Calculated properties

DFT-PBEsol run on Mg3Zn3S2Te2Se2 [Cm, monoclinic] (remark: doubtful) finished: harmonic average of the effective mass of holes over crystal directions = 0.365 mₑ
DFT (r2SCAN) run on Na2PtF6 [Fm-3m] (remark: doubtful) finished: harmonic average of the effective mass of holes over crystal directions = 3.306 mₑ
DFT (r2SCAN) run on Al4PAs2Sb [Pmm2, orthorhombic] finished: harmonic average of the effective mass of holes over crystal directions = 0.352 mₑ
DFT (r2SCAN) run on Cd3SbClI2 [Pm, monoclinic] finished: harmonic average of the effective mass of holes over crystal directions = 0.262 mₑ
DFT (r2SCAN) run on YScN2 [Pmmn, orthorhombic] finished: harmonic average of the effective mass of holes over crystal directions = 0.369 mₑ
r2SCAN+D4 run on Ag2ZnSiTe4 [I-4, tetragonal] finished: harmonic average of the effective mass of holes over crystal directions = 0.240 mₑ
TASK run on ScLiSTe [R-3m, rhombohedral] finished: harmonic average of the effective mass of holes over crystal directions = 1.062 mₑ
DFT-PBEsol run on In2GaAl3Sb6 [P-4m2, tetragonal] finished: harmonic average of the effective mass of holes over crystal directions = 0.084 mₑ, VRH shear modulus G = 26.13 GPa, Hill Young's modulus EH = 66.70 GPa, C11 = 89.84 GPa, C12 = 21.98 GPa
mTASK run on LiCdTeI [R3m, rhombohedral] (remark: doubtful) finished: harmonic average of the effective mass of holes over crystal directions = 0.353 mₑ
N12 run on TlSeO3F [P21/m, monoclinic] finished: harmonic average of the effective mass of holes over crystal directions = 1.577 mₑ
DFT (LDA) run on YGaOSe2 [P4/nmm, tetragonal] finished: harmonic average of the effective mass of holes over crystal directions = 0.412 mₑ
TASK run on MgHg2S3 [P3m1] finished: harmonic average of the effective mass of holes over crystal directions = 0.357 mₑ
DFT (r2SCAN) run on GaAl2BAs4 [Pmm2] finished: harmonic average of the effective mass of holes over crystal directions = 0.207 mₑ
DFT-PBEsol run on NaAlO2 [P63/mmc, hexagonal], lattice parameters set to AgAlO2 values (remark: doubtful) finished: harmonic average of the effective mass of holes over crystal directions = 1.027 mₑ
DFT-PBEsol run on AcLu3O6 [Cm, monoclinic] (remark: doubtful) finished: harmonic average of the effective mass of holes over crystal directions = 1.197 mₑ
DFT-PBEsol run on Be2MgCdSe4 [I-4, tetragonal] (remark: doubtful: two programs disagree under PBEsol) finished: harmonic average of the effective mass of holes over crystal directions = 0.536 mₑ